Calculated properties

Ca2Ni3As [R-3m]; HSE; average volume per atom: 16.0 Å3/atom